Calculated properties

compound & symmetry & case & method & remark & result \\
\hline
monoclinic BSF & P2$_1$/m & neutral F vacancy, 24-atom supercell & LDA & - & total spin moment per cell 0.999 μB; largest local magnetic moment (spin contribution) 0.362 μB \\
ZnAl4GeN6 & Cm & neutral Zn-on-Al antisite (site 2 of 2), 36-atom cell & mBEEF & - & total spin moment per cell 1 μB; largest local magnetic moment (spin contribution) 0.187 μB \\
half-Heusler LiMgN & - & Cd atom occupying a Li lattice site, 1 of 16 replaced & PBEsol & doubtful & total spin moment per cell 0.167 μB; largest local magnetic moment (spin contribution) 0.010 μB \\
SrGa2B2O7 & Cmcm & neutral Ga interstitial, 48-atom cell & PBEsol+D3(BJ) & - & total spin moment per cell 1 μB; largest local magnetic moment (spin contribution) 0.450 μB \\
orthorhombic HfMoO$_4$ & Cmmm & neutral Mo vacancy, 24-atom supercell & HSE06 & - & total spin moment per cell 2 μB; largest local magnetic moment (spin contribution) 1.275 μB \\
monoclinic CsTiTe$_2$ & C2/c & neutral Ti vacancy, 32-atom supercell & PBEsol & - & total spin moment per cell 4 μB; largest local magnetic moment (spin contribution) 0.815 μB \\
rhombohedral KCdN$_3$O$_6$ & R3 & Sr atom occupying a K lattice site, 1 of 4 replaced & r²SCAN+D3(BJ) & - & total spin moment per cell 1 μB; largest local magnetic moment (spin contribution) 0.084 μB \\
SiBi4Se7 & P-3m1 & Ge substituting for Bi (site 1 of 2), 1 in 12 & r²SCAN+rVV10 & doubtful: the moment doesn't fit the electron count, so bands are partly filled on this k-mesh & total spin moment per cell 0.556 μB; largest local magnetic moment (spin contribution) 0.041 μB \\
tetragonal ScHfCoZn & P4mm & Zr atom occupying a Hf lattice site, Zr doping level: 12.5% & PBEsol & doubtful & total spin moment per cell 0.000 μB; largest local magnetic moment (spin contribution) 0.000 μB \\
KTaO3 & C2/c & Ba substituting for K, 1 in 8 & PBEsol & - & total spin moment per cell 1 μB; largest local magnetic moment (spin contribution) 0.176 μB \\
monoclinic AgCrO$_3$F & C2/m & N atom occupying an O lattice site (1-fold site), 1 of 12 replaced & r²SCAN+D3(BJ) & - & total spin moment per cell 1 μB; largest local magnetic moment (spin contribution) 0.359 μB \\
high-pressure delta-V$_2$O$_5$ & - & Pt atom occupying a vanadium lattice site, 1 of 8 replaced & PBEsol & - & total spin moment per cell 1 μB; largest local magnetic moment (spin contribution) 0.234 μB \\
fergusonite YNbO4 & C2/c & Mn substituting for Nb, 1 in 4 & mBEEF & - & total spin moment per cell 2 μB; largest local magnetic moment (spin contribution) 1.717 μB \\
rhombohedral HfSeH$_2$ & R$\bar{3}$m & neutral Hf vacancy, 32-atom supercell & r²SCAN+rVV10 & doubtful: the moment doesn't fit the electron count, so bands are partly filled on this k-mesh & total spin moment per cell 0.875 μB; largest local magnetic moment (spin contribution) 0.458 μB \\
monoclinic LaY$_2$Lu$_3$O$_9$ & Cm & neutral Lu vacancy (site 2 of 3), 30-atom supercell & PBEsol & - & total spin moment per cell 3 μB; largest local magnetic moment (spin contribution) 0.607 μB \\
Ag2Ga2S3Te & C2 & As substituting for S (site 1 of 2), 1 in 12 & r²SCAN & doubtful & total spin moment per cell 0.332 μB; largest local magnetic moment (spin contribution) 0.086 μB \\
orthorhombic K$_2$CuP & Cmcm & neutral Cu vacancy, 32-atom supercell & r²SCAN & - & total spin moment per cell 1 μB; largest local magnetic moment (spin contribution) 0.173 μB \\
cubic perovskite CsSrF$_3$ & - & Sc atom occupying a Sr lattice site, 1 of 8 replaced & SCAN+rVV10 & doubtful: the moment doesn't fit the electron count, so bands are partly filled on this k-mesh & total spin moment per cell 0.746 μB; largest local magnetic moment (spin contribution) 0.552 μB \\
VPt3 & Pm-3m & Mg substituting for Pt, 4.17% Mg & HSE06 & doubtful: the k-mesh, or the interpolation on it, may be too coarse & total spin moment per cell 12.86 μB \\
Sc2FeS4 & I41/amd & Cd substituting for Fe, 1 in 4 & HSE06 & - & total spin moment per cell 12 μB; largest local magnetic moment (spin contribution) 3.517 μB \\
rhombohedral ordered W$_{0.5}$Mo$_{0.5}$S$_2$ & R3m & Al atom occupying a Mo lattice site (site 2 of 2), Al doping level: 16.7% & r²SCAN+D3(BJ) & doubtful & total spin moment per cell 0.217 μB; largest local magnetic moment (spin contribution) 0.064 μB \\
BiAs2S4 & P1 & Ge substituting for Bi (site 1 of 2), 1 in 4 & SCAN+rVV10 & - & total spin moment per cell 0.999 μB; largest local magnetic moment (spin contribution) 0.178 μB \\
MgZn7SSe7 & Cm & neutral Zn vacancy (site 4 of 5), 32-atom cell & HLE17 & doubtful & total spin moment per cell 1.985 μB \\
CsAuI4O12 & C2 & neutral I vacancy (site 2 of 2), 36-atom cell & PBEsol & - & total spin moment per cell 1 μB; largest local magnetic moment (spin contribution) 0.279 μB \\